Calculations on WMoCuLi2O8 (P1, no. 1) with PET-OMat-S (machine-learned potential) yield a transverse elastic wave velocity in the polycrystal of 2.860 km s⁻¹ and a Debye temperature (elastic) of 422.9 K. With PBEsol, we obtain for Sn2Ge2S3Te (Pm, no. 6) a hole effective mass (harmonic mean over directions) of 0.992 m_e. With PBEsol, we obtain for Cu3Ag2Ni(100) (C2/m, no. 12) (film thickness 4.0 Å) an electronic density of states near the Fermi level (within about 0.2 eV) of 0.490 states/eV per atom. With PBEsol, we obtain for La replacing Th in Al2Au2Th (P4/nmm, no. 129) (doped with 25% lanthanum) (remark: doubtful) an electronic density of states near the Fermi level (within about 0.4 eV) of 0.437 states/eV per atom. With PBEsol, we obtain for GaZnNi2(110) (P4/mmm, no. 123) (film thickness 4.0 Å) a computed energy gap of 0.00 eV. With PBEsol, we obtain for the (100) surface of Ga3AsSb2 (I-4m2) (8.4 Å film) a computed Eg (direct) of 0.420 eV. With PET-OMat-S (machine-learned potential), we obtain for Sn3TiS4Te4 (R3m, no. 160) an average volume per atom of 28.9 Å³ per atom. Calculations on ordered Sn1.5Ge1.5N4 (P-6, no. 174) with MACE-MPA-0 (machine-learned potential) yield an average volume per atom of 14.7 Å³ per atom.